DFT results

crystal & symmetry & system & functional & remark & result \\
\hline
bare α-Al2O3(0001) & - & Zn atom (bonded to 2 C, and to O and Al of the surface) of intact adsorbed ZnEt2, coverage 0.73 per nm² & r2SCAN ΔSCF on r2SCAN+rVV10 geometries & its lab check passed, but had no case like this; its calibration, in a metal, may not carry over; at best metastable, as a reacted form is lower & BE(Zn 2p3/2) relative to E_vac of the surface prior to adsorption (single-line experimental calibration) 1027.72 eV \\
freestanding (111)-oriented HfO2 thin film 5 cation layers thick, cut from the ferroelectric orthorhombic Pca2_1 phase & - & polar axis ∥ c, double-sided H2O adsorption at 2 per 45 Å² per face & r2SCAN+rVV10 & the same calculation in HSE06 missed its lab check; sensitive to the arrangement of H; the k-mesh can miss a band edge & bulk-referenced IP on the positive side of the polarization 6.42 eV; ionisation energy from the bulk band edge (polarisation's negative face) 8.06 eV \\
N_O in amorphous In-Ga-Zn-O (In:Ga:Zn = 3:1:2) & - & 4-fold O site, pre-defect In–O distances 2.10/2.18/2.21/2.27 Å & r2SCAN meta-GGA & a learned potential made the glass; not checked against measurements, and a related check on crystals missed; a single hole may be bound too weakly; one site in one model & charge-state transition level (0/-) under the CBM 0.41 eV; acceptor ionization energy (0/-) 0.76 eV \\
In-Ga-O in the amorphous phase (In:Ga at. ratio 3:1) & - & In atom (with a share of the trapped electrons; neighbours O at 2.11, 2.12 and 2.13 Å; nearest metal Ga at 2.59 Å; 3.33 Å from the defect) at interstitial H (charge -1; as a hydroxyl; nearest metals Ga at 2.5 Å, In at 2.6 Å, In at 2.9 Å, Ga at 3.0 Å and In at 3.1 Å) & LAK on r2SCAN geometries & such values missed their lab check, which had only other elements; a learned potential made the glass; metals trap two of the electrons, and in HSE06 such forms are almost never as stable as charge +1 & indium-115 quadrupolar coupling C_Q -406 MHz; asymmetry η_Q of the quadrupole coupling tensor 0.13 \\
zinc-blende aluminium phosphide & - & Zr_Al, defect charge +1, carrier-phonon scattering not included & r2SCAN + T-matrix and Boltzmann transport & this method missed its lab check on dopants that give free carriers; the defect's scattering is probably a little low & κ_L at 300 K with 1 × 10¹⁷ defects/cm³ 105 W m-1 K-1; phonon heat conductivity for 1 × 10¹⁸ defects per cubic centimetre at 300 K 101 W m-1 K-1; lattice thermal conductivity (LTC) with 1 × 10^19 defects/cm^3 at T = 300 K 82.3 W m-1 K-1; lattice thermal conductivity κ_L (300 K, 1e20 defects/cm³) 43.5 W m-1 K-1; κ_lat(300 K) at a defect concentration of 1×10²¹ cm⁻³ 15.0 W m-1 K-1 \\
substitutional W on Si sites at the (110) twin boundary of MnP-type NiSi & - & A = 0.68 nm² per solute & r2SCAN meta-GGA & not checked against measurements; the fracture surfaces are metastable & ΔW_sep per solute atom (Rice-Wang), solute at the most stable site of either fracture surface, negative for embrittlement -0.13 eV; areal change in separation energy caused by the solute, for the most favorable site on either fracture surface -0.03 J/m^2; surface segregation energy from a substitutional site in bulk NiSi, solute at its most stable site on either fracture surface (negative if bound) -1.54 eV \\
unpassivated germanium (100) in the p(2×2) tilted-dimer structure & - & Mo atom (in C5MoO5; bonded to 5 C, and to 2 Ge of the surface) of reacted Mo(CO)6 (split into C5MoO5 (on Ge) and CO (on Ge)), adsorbate coverage of 0.78 per nm² & r2SCAN ΔSCF on r2SCAN+rVV10 geometries & its lab check passed, but had no case like this; its calibration, in a metal, may not carry over; other products may be lower; less sure for a transition metal in a compound & BE(Mo 3d5/2) relative to E_vac of the surface prior to adsorption (single-line experimental calibration) 233.08 eV \\
RuAl (ruthenium aluminide) & No. 221 & Vac_Ru & PBEsol + dilute-defect thermodynamics & the same calculation in r2SCAN missed its lab check on diffusion in compounds; uses lower magnetic states in which it wasn't relaxed & apparent defect formation energy at 300 °C, stoichiometric composition 1.58 eV; Arrhenius formation energy at 300 °C in Al-rich material (0.2 at.% excess Al) 1.01 eV; Arrhenius formation energy at 300 °C in Ru-rich material (0.2 at.% excess Ru) 2.16 eV \\